First-principles data

We ran PBE on Ni₂HgSi in P4/mmm, No. 123 (at 8 GPa) and found that its min. optical phonon freq. at Γ (imag. as negative) is 76.53 1/cm.